| Formula | Symmetry | Functional | Result |
|---|---|---|---|
| V₃Co₇ | C2/m | r2SCAN | mean Bader charge (V) 1.06 e; mean Bader charge (Co) -0.45 e |
| CuScSe2 | Pnma | r2SCAN | mean Bader charge (Cu) 0.40 e; mean Bader charge (Sc) 1.78 e; mean Bader charge (Se) -1.09 e |
| SrSbO₃ | P2₁/c | r2SCAN | mean Bader charge (Sr) 1.63 e; mean Bader charge (Sb) 2.49 e; mean Bader charge (O) -1.37 e |
| antifluorite Sr₂Si | - | r2SCAN | mean Bader charge (Sr) 1.30 e; mean Bader charge (Si) -2.60 e |
| La₅SbS₄ | Immm | r2SCAN+rVV10 | mean Bader charge (La) 1.58 e; mean Bader charge (Sb) -1.66 e; mean Bader charge (S) -1.56 e |
| Cs2BiGaBr6 | I4/m | r2SCAN+rVV10 | mean Bader charge (Cs) 0.88 e; mean Bader charge (Bi) 1.43 e; mean Bader charge (Ga) 0.74 e; mean Bader charge (Br) -0.65 e |
| C₁₂H₁₄N₂O₆S | C2/c | r2SCAN+rVV10 | mean Bader charge (C) 0.48 e; mean Bader charge (H) 0.07 e; mean Bader charge (O) -1.24 e; mean Bader charge (N) -1.40 e; mean Bader charge (S) 3.56 e |
| Ag₃Br₂F | Cmc2₁ | r2SCAN | mean Bader charge (Ag) 0.58 e; mean Bader charge (Br) -0.49 e; mean Bader charge (F) -0.77 e |
| Sr₂Pt₄Al₅ | Fmmm | r2SCAN | mean Bader charge (Sr) 1.42 e; mean Bader charge (Pt) -2.97 e; mean Bader charge (Al) 1.81 e |
| La6Al3S14 | P3 | r2SCAN | mean Bader charge (La) 1.96 e; mean Bader charge (Al) 2.34 e; mean Bader charge (S) -1.34 e |
| Ac₂NiCoO₆ | R3̄ | r2SCAN+U | mean Bader charge (Ni) 1.38 e; mean Bader charge (Co) 1.63 e; mean Bader charge (Ac) 2.29 e; mean Bader charge (O) -1.27 e |
| CaMn₂Si₂ | I4/mmm | r2SCAN | mean Bader charge (Ca) 1.39 e; mean Bader charge (Mn) 0.37 e; mean Bader charge (Si) -1.07 e |